Calculated properties

r²SCAN+U predicts that VSc3Na3O8 in R-3m, No. 166 has a magnetic moment of 0.07 μB/atom.
r²SCAN+rVV10 gives Tl2UBr6 in P-1 a magnetic moment of 0.22 μB/atom.
r²SCAN+U predicts that Mn4Sr3RaO12 in P-6m2, No. 187 has a magnetic moment of 0.00 μB/atom.
r²SCAN+U gives MoCe4O10 in R-3m, No. 166 a magnetic moment of 0.13 μB/atom.
r²SCAN+U predicts that PuRb2Br2Cl4 in C2/m, No. 12 has a magnetic moment of 0.44 μB/atom.
DFT (r2SCAN) gives ZrCrAgS4 in Imma, No. 74 a magnetic moment of 0.00 μB/atom.
DFT (r2SCAN) gives Ba2Sr5 in C2/c a magnetic moment of 0.03 μB/atom.
DFT (r2SCAN) gives CeIrH6 in R-3m a magnetic moment of 0.12 μB/atom.
DFT (r2SCAN) gives Gd3Si6N11 in P4bm, No. 100 a magnetic moment of 0.35 μB/atom.
r²SCAN+rVV10 predicts that PtY8As3Te4 in R-3m, No. 166 has a magnetic moment of 0.10 μB/atom.
DFT (r2SCAN) gives AlBa8 in I4/mmm, No. 139 a magnetic moment of 0.00 μB/atom.
DFT (r2SCAN) predicts that Ni3Co2As2 in Ibam, No. 72 has a magnetic moment of 0.00 μB/atom.
DFT (r2SCAN) gives IrNi2Co in Pmm2, No. 25 a magnetic moment of 1.08 μB/atom.
r²SCAN+U gives CrCuF6 in R-3, No. 148 a magnetic moment of 0.12 μB/atom.
DFT (r2SCAN) predicts that IrCo5Mo2 in Amm2, No. 38 has a magnetic moment of 0.00 μB/atom.
DFT (r2SCAN) gives Ra2CaPtO6 in Fm-3m a magnetic moment of 0.20 μB/atom.